Simulation summary

Task: estimate the r2SCAN meta-GGA result for Li2NiP2 [P4/mbm].
Answer: CIELAB lightness L* 61, redness (a*) 0.00, color parameter b* -10 and chroma C* 10

Q: What does r2SCAN meta-GGA give for Ta2Nb6Mo [P-1]?
A: The CIELAB lightness L* is 79, the redness (a*) is 1, the color parameter b* is 0.00 and the chroma C* is 1.

Q: What does r2SCAN meta-GGA give for Zn₈Ni₄Zr [I4/mmm, No. 139]?
A: The CIELAB lightness L* is 79, the redness (a*) is 2, the color parameter b* is 2 and the chroma C* is 2.

Q: What does r2SCAN+rVV10 give for zinc-blende GaBi [F-43m]?
A: The CIELAB lightness L* is 69, the redness (a*) is 3, the color parameter b* is 0.00 and the chroma C* is 3.

Q: What does r2SCAN meta-GGA give for InPd₆La [P4/mmm, No. 123]?
A: The CIELAB lightness L* is 79, the redness (a*) is -1, the color parameter b* is 3 and the chroma C* is 3.

Q: What does r2SCAN meta-GGA give for Rh₆MoTi [P4/mmm, No. 123]?
A: The CIELAB lightness L* is 87, the redness (a*) is 0.00, the color parameter b* is -2 and the chroma C* is 2.

Q: What does r2SCAN meta-GGA give for PdMoTi₆ [I4/mmm, No. 139]?
A: The CIELAB lightness L* is 80, the redness (a*) is -1, the color parameter b* is 1 and the chroma C* is 2.

Q: What does r2SCAN meta-GGA give for Pt₃Ir₃Zr₁₀ [P6̄2m, No. 189]?
A: The CIELAB lightness L* is 79, the redness (a*) is -1, the color parameter b* is 6 and the chroma C* is 6.